Simulation summary

GaBr2I (C2/m); LDA; calculated minimum direct energy gap 2.317 eV
ZrTiGe2Si2 (C2/m); PBEsol; frequency of the lowest Γ-point optical mode (negative values denote imaginary frequencies) 101.5 cm^-1
Mg2NbN3 (Cmcm); PET-MAD-S 1.6 (machine-learned potential); formation energy from the elements -1.24 eV per atom
CsLi2As (Pmmn); LDA; formation energy from the elements -0.64 eV per atom
Hf3NbCN3 (Pm-3m); SOGGA; formation energy from the elements -1.59 eV per atom
IrPTe (Pmn21); PBEsol; cell volume per atom 19.0 A^3/atom
TaWAl2 (Pm); r2SCAN; frequency of the lowest Γ-point optical mode (negative values denote imaginary frequencies) 131.6 cm^-1
wurtzite ZnO (P63mc), +6.75% shear strain between [0001] and [1-100]; PBEsol; strain energy Es 5.983 meV/atom; τ_shear 2.388 GPa
LuAl (Pm-3m), -1.6% uniaxial strain along [001]; HSE06 (remark: without LO-TO splitting); top zone-centre optical mode 235 cm^-1
MgAuZn2Se4 (I-42m), +2.4% biaxial strain in the (001) plane, other dimensions held; PET-OMAD-S (machine-learned potential); strain energy Es 9.299 meV/atom; average in-plane stress (σxx + σyy)/2 (tensile > 0) 2.489 GPa
3R-AgAlO2; PET-OMAD-S (machine-learned potential); incompressibility 165 GPa
SrPt3Ga2 (P6/mmm); PBEsol; incompressibility 144 GPa